First-principles data

| formula | symmetry | method | volume [Å³/atom] |
|---|---|---|---|
| CdGa4Sb4Se | R3m, #160 | DFT-r2SCAN | 28.9 |